Calculated properties

Formula	Symmetry	Theory	Result
Ra4CeMn3O12	R-3m	r²SCAN+U	Ce 5d electron count per atom (filled states) 1.7; normalized first moment of the occupied Ce 5d projected density of states about the VBM -2.70 eV; Ce 4f electron count per atom (filled states) 0.9; normalized first moment of the occupied Ce 4f projected density of states about the VBM -1.36 eV; Mn 3d electron count per atom (filled states) 4.8; normalized first moment of the occupied Mn 3d projected density of states about the VBM -3.43 eV
PdAu2Bi4	C2/m	r²SCAN+rVV10	Pd 4d electron count per atom (filled states) 9.3; centre of gravity of the occupied Pd 4d states with respect to the Fermi energy -3.24 eV; Au 5d electron count per atom (filled states) 9.6; centre of gravity of the occupied Au 5d states with respect to the Fermi energy -4.96 eV; Bi 6s electron count per atom (filled states) 1.9; centre of gravity of the occupied Bi 6s states with respect to the Fermi energy -11.00 eV
Hf2InN	R-3m	r²SCAN	Hf 5d electron count per atom (filled states) 2.8; centre of gravity of the occupied Hf 5d states with respect to the Fermi energy -3.15 eV; In 5s electron count per atom (filled states) 1.1; centre of gravity of the occupied In 5s states with respect to the Fermi energy -6.20 eV; In 5p electron count per atom (filled states) 2.2; centre of gravity of the occupied In 5p states with respect to the Fermi energy -3.36 eV
CeRhSi	Pnma	r²SCAN	Ce 5d electron count per atom (filled states) 2.4; normalized first moment of the occupied Ce 5d projected density of states about the VBM -2.68 eV; Ce 4f electron count per atom (filled states) 1.1; normalized first moment of the occupied Ce 4f projected density of states about the VBM -0.52 eV; Rh 4d electron count per atom (filled states) 8.3; normalized first moment of the occupied Rh 4d projected density of states about the VBM -3.11 eV
La3Ni2Zn9	Immm	r²SCAN	Zn 3d electron count per atom (filled states) 9.9; centre of gravity of the occupied Zn 3d states with respect to the Fermi energy -7.41 eV
CaBi(BO3)2	R-3	r²SCAN	O 2p electron count per atom (filled states) 5.0; normalized first moment of the occupied O 2p projected density of states about the VBM -3.56 eV
Ce5NdN6	C2/m	r²SCAN	N 2p electron count per atom (filled states) 3.9; centre of gravity of the occupied N 2p states with respect to the Fermi energy -2.84 eV
La2MgIr5B2	P4/mbm	r²SCAN	B 2p electron count per atom (filled states) 2.5; centre of gravity of the occupied B 2p states with respect to the Fermi energy -4.74 eV
Ni2IrSb6	P-31m	r²SCAN	Sb 5p electron count per atom (filled states) 3.3; centre of gravity of the occupied Sb 5p states with respect to the Fermi energy -3.22 eV
La2IrAgGe4	Amm2	r²SCAN	Ag 4d electron count per atom (filled states) 9.7; centre of gravity of the occupied Ag 4d states with respect to the Fermi energy -5.64 eV; Ge 4s electron count per atom (filled states) 1.4; centre of gravity of the occupied Ge 4s states with respect to the Fermi energy -8.74 eV; Ge 4p electron count per atom (filled states) 2.8; centre of gravity of the occupied Ge 4p states with respect to the Fermi energy -3.08 eV
Sr5Si2As6	Pbam	r²SCAN+rVV10	Si 3p electron count per atom (filled states) 2.5; As 4s electron count per atom (filled states) 1.7; normalized first moment of the occupied As 4s projected density of states about the VBM -10.24 eV; As 4p electron count per atom (filled states) 4.4; normalized first moment of the occupied As 4p projected density of states about the VBM -2.08 eV
Sr3Pd2Cu	Pnma	r²SCAN	Pd 4d electron count per atom (filled states) 9.7; centre of gravity of the occupied Pd 4d states with respect to the Fermi energy -2.73 eV; Cu 3d electron count per atom (filled states) 9.9; centre of gravity of the occupied Cu 3d states with respect to the Fermi energy -2.82 eV
La4RuCu	C2/c	r²SCAN	Cu 3d electron count per atom (filled states) 9.6; centre of gravity of the occupied Cu 3d states with respect to the Fermi energy -3.31 eV
Y2Ni15Ru2	R-3m	r²SCAN	Y 4d electron count per atom (filled states) 2.2; centre of gravity of the occupied Y 4d states with respect to the Fermi energy -2.79 eV; Ni 3d electron count per atom (filled states) 8.8; centre of gravity of the occupied Ni 3d states with respect to the Fermi energy -2.18 eV; Ru 4d electron count per atom (filled states) 7.4; centre of gravity of the occupied Ru 4d states with respect to the Fermi energy -3.03 eV
HfNb	P4/nmm	r²SCAN	Hf 5d electron count per atom (filled states) 3.0; centre of gravity of the occupied Hf 5d states with respect to the Fermi energy -1.50 eV; Nb 4d electron count per atom (filled states) 4.4; centre of gravity of the occupied Nb 4d states with respect to the Fermi energy -1.67 eV
FrAlCl4	Pnma	r²SCAN+rVV10	Al 3p electron count per atom (filled states) 1.5; Cl 3p electron count per atom (filled states) 5.5; normalized first moment of the occupied Cl 3p projected density of states about the VBM -1.10 eV
C5H11N2O5P	P-1	r²SCAN+rVV10	C 2p electron count per atom (filled states) 2.8; normalized first moment of the occupied C 2p projected density of states about the VBM -5.19 eV; H 1s electron count per atom (filled states) 0.5; normalized first moment of the occupied H 1s projected density of states about the VBM -6.95 eV; P 3p electron count per atom (filled states) 1.1; normalized first moment of the occupied P 3p projected density of states about the VBM -5.96 eV
PdAu2Sb6	P-31m	r²SCAN+rVV10	Sb 5p electron count per atom (filled states) 3.3; centre of gravity of the occupied Sb 5p states with respect to the Fermi energy -3.42 eV
HfTiCo2Bi2	Pm	r²SCAN	Hf 5d electron count per atom (filled states) 3.1; normalized first moment of the occupied Hf 5d projected density of states about the VBM -2.08 eV; Ti 3d electron count per atom (filled states) 2.9; normalized first moment of the occupied Ti 3d projected density of states about the VBM -1.37 eV; Co 3d electron count per atom (filled states) 8.1; normalized first moment of the occupied Co 3d projected density of states about the VBM -1.24 eV
MgTiPtZn	F-43m	r²SCAN	Ti 3d electron count per atom (filled states) 3.2; centre of gravity of the occupied Ti 3d states with respect to the Fermi energy -1.80 eV; Pt 5d electron count per atom (filled states) 9.1; centre of gravity of the occupied Pt 5d states with respect to the Fermi energy -3.85 eV; Zn 3d electron count per atom (filled states) 10; centre of gravity of the occupied Zn 3d states with respect to the Fermi energy -7.55 eV
HfIrAuZn	I-4m2	r²SCAN	Zn 3d electron count per atom (filled states) 9.9; centre of gravity of the occupied Zn 3d states with respect to the Fermi energy -7.99 eV
Sr6TiRu2O12	C2/m	r²SCAN	Ti 3d electron count per atom (filled states) 2.0; normalized first moment of the occupied Ti 3d projected density of states about the VBM -4.71 eV; Ru 4d electron count per atom (filled states) 5.9; normalized first moment of the occupied Ru 4d projected density of states about the VBM -3.99 eV; O 2p electron count per atom (filled states) 5.1; normalized first moment of the occupied O 2p projected density of states about the VBM -3.69 eV
NiPdGa	P4/nmm	r²SCAN	Ga 4p electron count per atom (filled states) 2.3; centre of gravity of the occupied Ga 4p states with respect to the Fermi energy -3.61 eV
Cs2La2HfSe6	C2/m	r²SCAN+rVV10	Cs 5p electron count per atom (filled states) 6.0; normalized first moment of the occupied Cs 5p projected density of states about the VBM -8.01 eV; La 5d electron count per atom (filled states) 1.7; La 4f electron count per atom (filled states) 0.2; normalized first moment of the occupied La 4f projected density of states about the VBM -0.76 eV; Hf 5d electron count per atom (filled states) 2.5
SrY4Ag5	P4/mmm	r²SCAN	Y 4d electron count per atom (filled states) 2.2; centre of gravity of the occupied Y 4d states with respect to the Fermi energy -1.86 eV; Ag 4d electron count per atom (filled states) 9.8; centre of gravity of the occupied Ag 4d states with respect to the Fermi energy -5.16 eV
Eu2O2(SO4)	C2/c	r²SCAN	Eu 5d electron count per atom (filled states) 1.1; centre of gravity of the occupied Eu 5d states with respect to the Fermi energy -3.15 eV; Eu 4f electron count per atom (filled states) 6.2; centre of gravity of the occupied Eu 4f states with respect to the Fermi energy -1.18 eV; S 3p electron count per atom (filled states) 1.2; centre of gravity of the occupied S 3p states with respect to the Fermi energy -7.51 eV
CoBPO4(OH)2	P3_121	r²SCAN+U	P 3p electron count per atom (filled states) 1.1; normalized first moment of the occupied P 3p projected density of states about the VBM -6.18 eV; O 2p electron count per atom (filled states) 5.0; normalized first moment of the occupied O 2p projected density of states about the VBM -3.94 eV
Zr2PdZn2	C2/m	r²SCAN	Zr 4d electron count per atom (filled states) 3.3; centre of gravity of the occupied Zr 4d states with respect to the Fermi energy -1.78 eV; Pd 4d electron count per atom (filled states) 9.3; centre of gravity of the occupied Pd 4d states with respect to the Fermi energy -3.51 eV; Zn 3d electron count per atom (filled states) 9.9; centre of gravity of the occupied Zn 3d states with respect to the Fermi energy -7.34 eV
BaZnAlSi2	I-4m2	r²SCAN	Ba 5p electron count per atom (filled states) 5.9; centre of gravity of the occupied Ba 5p states with respect to the Fermi energy -14.03 eV; Zn 3d electron count per atom (filled states) 10; centre of gravity of the occupied Zn 3d states with respect to the Fermi energy -7.97 eV; Al 3p electron count per atom (filled states) 2.3; centre of gravity of the occupied Al 3p states with respect to the Fermi energy -4.82 eV
Sc3P2Te	P-3m1	r²SCAN	Te 5p electron count per atom (filled states) 4.7; centre of gravity of the occupied Te 5p states with respect to the Fermi energy -3.83 eV
CaTiF6	C2/m	r²SCAN	Ti 3d electron count per atom (filled states) 1.7; normalized first moment of the occupied Ti 3d projected density of states about the VBM -2.47 eV; F 2p electron count per atom (filled states) 5.6; normalized first moment of the occupied F 2p projected density of states about the VBM -1.28 eV
Ca3MgCu3	Cmcm	r²SCAN	Cu 3d electron count per atom (filled states) 9.9; centre of gravity of the occupied Cu 3d states with respect to the Fermi energy -3.02 eV